{"compound": "reaction Hf(N(CH3)2)* → Hf(CH3NCH2)* + H* on Si-terminated HfSi(210) (axes b < c < a)", "method": "RPBE//rev-vdW-DF2", "remark": "this method puts whole depositions too far uphill", "reaction energy with each species adsorbed separately [eV]": 0.03}
{"compound": "Si,Sn co-doped antipolar orthorhombic Pbca HfO₂ with 6.25% Si and 6.25% Sn on the cation sites", "system": "relaxed lattice parameters and positions (zero stress), one Hf₂₈Si₂Sn₂O₆₄ SQS, no configurational averaging", "method": "PBEsol", "remark": "not checked against measurements; the polar phase is strongly distorted", "E − E_Pca2_1 [meV per formula unit]": 19.8}